DFT results

Compound & Space group & Method & Average DOS within approximately ±0.4 eV of the Fermi level [states/eV per atom] \\
\hline
Zr4CoPd & P4/mcc & r2SCAN+rVV10 & 1.044 \\